Relaxed structures from a DFT study of the Ga vacancy at the As core of the perfect 60° dislocation in GaAs (F-43m)

They can include metastable forms and reference structures, such as a clean host or a free molecule. Learned potentials proposed many of the starting structures, and made any amorphous part.

The defect in the dipole's cell (As288Ga287, charge -1), relaxed in r2SCAN:
575
Lattice="18.9511 -19.7375 -0.8986 22.6495 19.7375 0.508 0 0 16.0337" pbc="T T T"
As 24.815 -0.434 -0.208
As 23.003 -3.712 0.033
Ga 18.312 -2.875 0.022
Ga 25.308 -2.87 0.032
As 16.068 -3.737 0.098
As 20.706 -16.886 0.192
Ga 23.122 -16.081 0.164
As 23.228 -13.597 0.228
As 25.619 -10.285 0.244
Ga 20.936 -9.465 0.227
As 20.868 -7 0.174
As 27.952 -6.906 0.224
Ga 16.247 -6.18 0.228
Ga 23.174 -6.177 0.157
As 30.328 -3.423 0.2
Ga 16.148 -16.035 0.257
As 16.291 -13.579 0.317
Ga 25.587 -12.785 0.257
Ga 18.6 -12.747 0.259
As 18.628 -10.288 0.265
Ga 27.955 -9.424 0.29
Ga 30.293 -5.978 0.284
Ga 14.063 -9.462 0.376
As 13.988 -7.038 0.379
Ga 11.527 -2.89 0.41
As 11.781 -10.277 0.494
Ga 9.393 -6.185 0.526
As 9.293 -3.751 0.482
Ga 32.871 -2.729 0.495
As 7.142 -7.051 0.696
As 40.441 -0.442 0.651
As 33.511 -0.313 0.731
Ga 35.925 0.452 0.684
Ga 5.107 -2.861 0.807
As 36.48 2.874 0.825
As 5.965 -0.594 0.949
Ga 34.45 7.053 0.949
Ga 1.23 0.414 1.03
Ga 32.15 3.967 0.998
As 32.14 6.355 1.047
As 29.914 3.103 1.136
Ga 29.819 10.281 1.145
As 9.063 2.905 1.162
Ga 27.569 7.068 1.231
As 27.525 9.487 1.242
Ga 9.71 0.577 1.256
Ga 11.493 3.646 1.317
As 11.386 6.136 1.286
As 13.68 9.499 1.291
Ga 22.967 10.268 1.344
Ga 25.311 13.555 1.314
Ga 25.448 3.738 1.418
As 18.416 6.161 1.424
As 25.319 6.181 1.352
Ga 13.711 6.996 1.35
Ga 20.717 6.982 1.411
As 20.665 9.441 1.377
Ga 16.019 10.303 1.357
As 23.008 12.719 1.368
As 16.063 12.784 1.358
Ga 18.421 13.569 1.395
As 25.467 15.994 1.388
As 16.276 2.856 1.5
As 23.213 2.857 1.517
Ga 18.57 3.696 1.518
As 18.61 16.03 1.453
Ga 20.984 16.864 1.457
As 14.451 -0.492 1.657
Ga 16.687 0.407 1.723
As 21.353 -0.442 1.78
As 28.27 -0.353 1.79
Ga 23.61 0.419 1.754
As 19.502 -3.719 2.044
Ga 21.779 -2.884 2.007
As 26.593 -3.652 2.08
Ga 14.881 -2.909 2.072
Ga 28.938 -2.766 2.134
Ga 30.273 0.901 2.074
As 17.234 -16.885 2.243
Ga 19.586 -16.04 2.199
Ga 22.073 -12.764 2.232
As 22.105 -10.29 2.231
Ga 24.432 -9.465 2.237
As 17.407 -7.009 2.229
As 24.384 -6.984 2.177
Ga 19.689 -6.176 2.17
Ga 26.707 -6.132 2.203
As 19.734 -13.577 2.253
Ga 15.195 -12.722 2.334
As 29.122 -10.292 2.319
Ga 17.486 -9.457 2.274
As 31.47 -6.869 2.32
As 15.199 -10.286 2.362
Ga 12.827 -6.219 2.382
As 12.673 -3.798 2.361
Ga 10.613 -9.446 2.485
As 10.548 -7.027 2.501
Ga 33.848 -6.11 2.459
As 34.006 -3.627 2.506
Ga 36.444 -2.854 2.563
Ga 6.062 -6.199 2.726
Ga 8.426 -3.042 2.658
As 36.98 -0.427 2.676
Ga 39.37 0.42 2.661
As 6.128 -3.773 2.799
Ga 32.581 0.732 2.778
Ga 35.481 3.794 2.849
Ga 4.805 0.323 2.893
As 35.551 6.218 2.926
As 2.347 -0.446 3
As 33.189 3.085 2.969
As 5.295 2.794 3.065
Ga 31.006 7.115 3.073
As 30.964 9.516 3.125
As 9.108 -0.697 3.185
Ga 7.731 3.597 3.156
Ga 28.769 3.899 3.157
As 7.796 6.101 3.174
As 28.728 6.305 3.217
Ga 10.16 6.922 3.271
As 24.113 9.45 3.34
Ga 12.492 10.339 3.277
Ga 26.395 10.299 3.263
As 26.417 12.732 3.306
As 12.699 2.741 3.366
As 26.603 2.912 3.427
As 14.897 6.14 3.381
As 21.888 6.158 3.42
Ga 17.219 6.976 3.416
Ga 24.166 7.003 3.361
As 17.182 9.455 3.37
Ga 19.509 10.268 3.382
As 19.564 12.733 3.394
Ga 21.893 13.561 3.382
As 22.09 16.017 3.444
Ga 24.431 16.878 3.406
As 19.773 2.858 3.546
Ga 15.015 3.649 3.468
Ga 22.044 3.702 3.507
Ga 13.143 0.253 3.551
Ga 27.037 0.497 3.741
As 17.892 -0.44 3.772
As 24.815 -0.432 3.801
Ga 20.154 0.41 3.75
As 23.003 -3.713 4.04
Ga 18.307 -2.881 4.023
Ga 25.307 -2.869 4.041
As 16.06 -3.741 4.097
As 20.695 -16.881 4.195
Ga 23.095 -16.077 4.175
As 23.222 -13.596 4.236
Ga 20.938 -9.471 4.236
As 20.868 -7.004 4.181
As 27.95 -6.911 4.233
Ga 16.245 -6.183 4.228
Ga 23.173 -6.178 4.164
As 30.326 -3.426 4.208
Ga 16.156 -16.035 4.261
As 16.293 -13.578 4.322
Ga 18.604 -12.75 4.267
Ga 25.58 -12.787 4.274
As 18.629 -10.29 4.273
As 25.615 -10.287 4.254
Ga 27.952 -9.431 4.303
Ga 30.29 -5.982 4.293
Ga 14.06 -9.459 4.373
As 13.981 -7.034 4.369
Ga 11.638 -3.041 4.442
As 11.769 -10.253 4.463
Ga 32.867 -2.731 4.502
As 11.157 -0.675 4.531
Ga 9.451 -6.337 4.58
As 40.456 -0.442 4.645
As 7.151 -7.056 4.701
As 9.428 -3.948 4.653
As 33.513 -0.315 4.738
Ga 35.927 0.452 4.691
Ga 5.173 -2.875 4.849
As 36.486 2.873 4.831
Ga 34.446 7.071 4.936
As 5.728 -0.454 5.029
Ga 1.251 0.418 5.002
Ga 32.152 3.967 5.003
Ga 8.136 0.378 5.14
As 29.916 3.102 5.14
As 32.142 6.355 5.051
As 8.862 2.766 5.2
Ga 27.568 7.067 5.239
Ga 29.813 10.277 5.151
Ga 11.388 3.469 5.331
As 11.33 6.019 5.295
As 13.659 9.457 5.3
As 27.523 9.485 5.25
Ga 25.324 13.58 5.327
Ga 25.448 3.739 5.426
As 18.412 6.155 5.432
As 25.319 6.182 5.36
Ga 13.663 6.935 5.359
Ga 20.716 6.983 5.419
As 20.669 9.443 5.385
Ga 16.001 10.279 5.365
Ga 22.973 10.277 5.352
As 23.019 12.732 5.376
As 16.056 12.768 5.365
Ga 18.416 13.562 5.4
As 25.496 16.029 5.4
As 16.265 2.841 5.513
As 23.214 2.857 5.526
Ga 18.563 3.689 5.526
As 18.613 16.026 5.457
Ga 20.992 16.863 5.455
As 14.43 -0.524 5.662
Ga 16.668 0.391 5.736
As 21.355 -0.444 5.794
As 28.271 -0.353 5.797
Ga 23.611 0.418 5.764
As 19.497 -3.721 6.05
Ga 21.776 -2.887 6.014
As 26.592 -3.652 6.088
Ga 14.913 -2.924 6.102
Ga 28.938 -2.766 6.141
Ga 30.275 0.901 6.08
Ga 19.588 -16.042 6.217
As 22.103 -10.295 6.244
Ga 24.429 -9.466 6.249
As 17.403 -7.008 6.235
As 24.382 -6.985 6.185
Ga 19.687 -6.178 6.176
Ga 26.705 -6.132 6.211
As 17.236 -16.884 6.253
As 19.734 -13.578 6.266
Ga 22.074 -12.772 6.252
Ga 15.194 -12.721 6.338
As 29.118 -10.313 6.325
Ga 17.484 -9.458 6.28
As 31.467 -6.879 6.326
As 15.195 -10.284 6.364
Ga 12.861 -6.272 6.415
As 12.736 -3.863 6.423
Ga 10.636 -9.52 6.507
As 10.6 -7.123 6.548
Ga 33.843 -6.116 6.464
As 34.004 -3.631 6.51
Ga 36.44 -2.855 6.564
Ga 6.066 -6.225 6.732
Ga 8.439 -3.089 6.734
As 36.987 -0.427 6.679
Ga 39.381 0.421 6.66
As 6.144 -3.796 6.834
Ga 32.583 0.732 6.783
Ga 35.481 3.801 6.848
As 35.547 6.226 6.919
As 2.275 -0.432 7.028
Ga 4.655 0.416 7.029
As 33.19 3.085 6.974
As 5.237 2.84 7.114
Ga 31.004 7.104 7.078
As 30.967 9.502 7.127
As 9.002 -0.726 7.176
Ga 7.679 3.609 7.204
Ga 28.769 3.891 7.163
As 7.776 6.105 7.201
As 28.726 6.297 7.223
Ga 10.15 6.891 7.281
As 24.11 9.447 7.348
Ga 12.484 10.326 7.283
Ga 26.392 10.293 7.271
As 26.416 12.726 7.315
As 12.673 2.704 7.38
As 26.603 2.908 7.434
As 14.881 6.124 7.389
As 21.886 6.155 7.426
Ga 17.207 6.966 7.421
Ga 24.164 7 7.368
As 17.176 9.445 7.377
Ga 19.503 10.263 7.388
As 19.56 12.729 7.4
Ga 21.889 13.56 7.388
As 22.084 16.017 7.449
Ga 24.425 16.874 7.418
Ga 14.991 3.635 7.472
Ga 22.041 3.699 7.514
Ga 13.113 0.231 7.565
As 19.77 2.855 7.553
Ga 27.037 0.494 7.749
As 17.882 -0.445 7.785
As 24.815 -0.435 7.81
Ga 20.145 0.407 7.759
As 22.999 -3.715 8.049
Ga 18.318 -2.883 8.04
Ga 25.305 -2.872 8.048
As 16.078 -3.745 8.127
As 20.687 -16.878 8.225
Ga 20.934 -9.47 8.245
As 20.864 -7.004 8.19
As 27.951 -6.911 8.237
Ga 16.254 -6.188 8.247
Ga 23.17 -6.18 8.173
As 30.328 -3.425 8.213
Ga 23.089 -16.07 8.255
Ga 16.151 -16.033 8.27
As 16.288 -13.575 8.331
As 23.22 -13.591 8.268
Ga 25.58 -12.78 8.307
Ga 18.6 -12.748 8.278
As 18.623 -10.288 8.283
As 25.614 -10.281 8.266
Ga 27.954 -9.43 8.307
Ga 30.291 -5.981 8.298
Ga 14.071 -9.482 8.393
As 14.002 -7.061 8.403
Ga 11.622 -3.029 8.446
As 11.787 -10.295 8.488
Ga 32.871 -2.729 8.508
As 11.075 -0.662 8.506
Ga 9.463 -6.409 8.588
As 7.151 -7.088 8.703
As 9.455 -4.032 8.669
As 40.434 -0.443 8.663
As 33.516 -0.312 8.743
Ga 35.93 0.457 8.693
As 36.481 2.882 8.836
Ga 5.147 -2.906 8.872
As 5.666 -0.482 9.047
Ga 1.215 0.427 9.049
Ga 32.151 3.961 9.01
Ga 34.455 7.039 8.952
As 29.915 3.096 9.147
As 32.142 6.347 9.057
Ga 8.058 0.319 9.181
As 8.837 2.719 9.218
Ga 27.565 7.054 9.245
Ga 29.812 10.249 9.154
As 11.322 6.001 9.307
As 13.654 9.45 9.306
As 27.519 9.47 9.255
Ga 25.314 13.564 9.336
Ga 11.368 3.437 9.353
Ga 25.447 3.732 9.432
As 18.408 6.151 9.437
As 25.315 6.174 9.366
Ga 13.653 6.925 9.37
Ga 20.711 6.977 9.424
As 20.663 9.438 9.391
Ga 15.996 10.274 9.372
Ga 22.966 10.269 9.359
As 23.009 12.724 9.382
As 16.051 12.764 9.371
Ga 18.409 13.558 9.405
As 25.476 16.014 9.409
As 16.255 2.839 9.516
As 23.212 2.852 9.532
Ga 18.555 3.684 9.529
As 18.6 16.023 9.46
Ga 20.972 16.862 9.456
As 14.395 -0.52 9.691
Ga 16.641 0.387 9.741
As 21.352 -0.445 9.801
As 28.271 -0.356 9.805
Ga 23.609 0.415 9.772
Ga 21.778 -2.888 10.026
As 19.501 -3.72 10.067
As 26.592 -3.654 10.095
Ga 14.902 -2.917 10.116
Ga 28.939 -2.768 10.148
Ga 30.277 0.895 10.085
Ga 19.574 -16.037 10.237
As 24.382 -6.984 10.194
Ga 19.688 -6.177 10.189
Ga 26.706 -6.133 10.217
As 17.225 -16.883 10.265
As 19.73 -13.574 10.278
Ga 22.07 -12.762 10.272
As 22.101 -10.288 10.255
As 29.124 -10.296 10.328
Ga 17.483 -9.456 10.295
Ga 24.429 -9.464 10.261
As 17.404 -7.006 10.256
As 31.47 -6.869 10.332
Ga 15.193 -12.726 10.354
As 15.197 -10.29 10.389
Ga 12.854 -6.264 10.424
As 12.724 -3.852 10.431
Ga 10.642 -9.548 10.519
Ga 33.847 -6.11 10.471
As 34.006 -3.626 10.518
As 10.609 -7.158 10.563
Ga 36.442 -2.852 10.574
Ga 6.05 -6.264 10.727
Ga 8.444 -3.204 10.716
As 36.976 -0.423 10.689
Ga 39.365 0.423 10.678
As 6.123 -3.851 10.839
Ga 32.584 0.732 10.792
Ga 35.48 3.797 10.865
As 35.547 6.22 10.945
As 33.188 3.086 10.985
As 2.267 -0.442 11.053
Ga 4.661 0.406 11.057
Ga 31.003 7.094 11.086
As 30.966 9.49 11.135
As 8.872 -0.846 11.239
As 5.298 2.815 11.153
Ga 28.768 3.885 11.171
As 7.794 6.097 11.211
As 28.724 6.29 11.23
Ga 7.808 3.586 11.304
Ga 10.157 6.913 11.288
Ga 12.49 10.339 11.287
Ga 26.383 10.271 11.275
As 26.399 12.698 11.319
As 12.671 2.733 11.413
As 26.601 2.904 11.442
As 14.887 6.133 11.396
As 21.881 6.149 11.433
Ga 17.209 6.968 11.426
Ga 24.159 6.989 11.374
As 17.175 9.448 11.384
As 24.1 9.433 11.354
Ga 19.501 10.261 11.394
As 19.551 12.726 11.406
Ga 21.877 13.553 11.392
As 22.054 16.012 11.449
Ga 24.385 16.869 11.415
Ga 14.986 3.64 11.474
Ga 22.039 3.694 11.52
Ga 13.057 0.248 11.594
As 19.767 2.854 11.557
As 17.875 -0.442 11.786
As 24.816 -0.437 11.817
Ga 20.14 0.406 11.764
Ga 27.037 0.492 11.757
As 16.062 -3.73 12.145
As 23.003 -3.713 12.059
Ga 18.308 -2.878 12.05
Ga 25.308 -2.872 12.057
As 20.686 -16.88 12.231
As 20.867 -7 12.201
As 27.952 -6.908 12.245
Ga 23.173 -6.178 12.182
As 30.328 -3.424 12.223
Ga 23.094 -16.086 12.251
Ga 16.147 -16.036 12.285
As 16.288 -13.579 12.345
As 23.227 -13.6 12.271
Ga 25.592 -12.788 12.307
Ga 18.598 -12.748 12.29
As 18.626 -10.288 12.293
As 25.617 -10.286 12.276
Ga 20.934 -9.465 12.256
Ga 27.955 -9.426 12.312
Ga 16.244 -6.175 12.261
Ga 30.293 -5.978 12.306
Ga 14.062 -9.466 12.408
As 13.989 -7.042 12.421
Ga 11.594 -3.012 12.448
As 11.778 -10.279 12.523
Ga 32.871 -2.729 12.518
As 10.983 -0.652 12.501
Ga 9.459 -6.45 12.595
As 7.14 -7.104 12.707
As 9.459 -4.087 12.67
As 40.429 -0.441 12.674
Ga 35.925 0.453 12.708
As 33.512 -0.312 12.755
Ga 4.983 -3.083 12.86
As 36.479 2.876 12.851
Ga 32.15 3.965 13.022
Ga 34.451 7.052 12.975
As 5.492 -0.713 13.052
Ga 1.208 0.426 13.065
As 32.14 6.353 13.072
As 9.048 2.592 13.194
As 29.914 3.101 13.16
Ga 29.805 10.239 13.16
Ga 11.331 3.574 13.338
As 11.381 6.096 13.309
Ga 27.562 7.048 13.253
As 13.677 9.494 13.313
As 27.512 9.461 13.264
Ga 25.266 13.499 13.339
Ga 25.445 3.729 13.441
As 18.407 6.151 13.444
As 25.311 6.17 13.375
Ga 13.691 6.986 13.375
Ga 20.708 6.969 13.432
As 20.65 9.426 13.399
Ga 22.95 10.244 13.367
Ga 16.015 10.3 13.38
As 22.971 12.689 13.389
As 16.062 12.783 13.38
Ga 18.418 13.569 13.416
As 25.344 15.929 13.408
As 7.891 -0.57 13.514
As 16.263 2.848 13.519
As 23.209 2.851 13.541
Ga 18.559 3.686 13.535
As 18.607 16.031 13.472
Ga 20.979 16.864 13.475
As 14.38 -0.483 13.718
Ga 16.636 0.393 13.741
As 21.352 -0.445 13.805
As 28.271 -0.354 13.815
Ga 23.609 0.415 13.778
Ga 21.778 -2.887 14.033
As 19.5 -3.718 14.073
As 26.594 -3.652 14.105
Ga 14.878 -2.887 14.129
Ga 30.274 0.9 14.098
Ga 19.577 -16.04 14.243
As 24.385 -6.982 14.202
Ga 19.688 -6.174 14.197
Ga 26.708 -6.132 14.227
Ga 28.94 -2.766 14.158
As 17.228 -16.885 14.274
As 19.733 -13.576 14.284
Ga 22.071 -12.76 14.266
As 22.104 -10.286 14.26
As 29.126 -10.282 14.339
Ga 17.483 -9.455 14.301
Ga 24.431 -9.462 14.265
As 17.406 -7.006 14.259
As 31.472 -6.863 14.343
Ga 15.192 -12.723 14.363
As 15.197 -10.287 14.394
Ga 12.834 -6.226 14.435
Ga 8.222 -2.933 14.423
Ga 33.851 -6.105 14.482
As 12.695 -3.809 14.454
As 34.008 -3.623 14.53
Ga 10.629 -9.505 14.556
As 10.584 -7.104 14.609
Ga 36.445 -2.852 14.588
As 36.978 -0.425 14.702
Ga 39.368 0.42 14.692
As 6.05 -3.902 14.827
Ga 32.581 0.732 14.803
Ga 35.478 3.796 14.876
As 2.278 -0.45 15.048
As 33.186 3.085 14.996
As 35.548 6.219 14.957
Ga 4.708 0.316 15.145
As 5.323 2.768 15.111
Ga 7.828 3.558 15.058
Ga 31.002 7.108 15.1
Ga 28.768 3.894 15.184
As 7.81 6.08 15.214
As 28.724 6.299 15.242
As 30.962 9.507 15.152
Ga 28.68 13.442 15.242
Ga 10.165 6.933 15.275
Ga 12.496 10.349 15.296
Ga 26.374 10.26 15.286
As 26.38 12.681 15.324
As 12.724 2.817 15.389
As 21.879 6.147 15.443
As 14.912 6.168 15.401
Ga 17.229 6.989 15.437
Ga 24.156 6.985 15.385
As 24.094 9.426 15.364
As 17.187 9.464 15.394
Ga 19.51 10.27 15.406
As 19.557 12.733 15.419
Ga 21.883 13.555 15.41
As 26.601 2.909 15.452
Ga 15.032 3.682 15.486
Ga 22.038 3.694 15.53
As 22.061 16.012 15.472
Ga 24.392 16.867 15.452
As 19.766 2.856 15.567
As 10.978 -0.636 15.713
Ga 13.161 0.367 15.678
As 17.884 -0.439 15.786
Ga 20.145 0.409 15.768
Ga 27.037 0.495 15.766
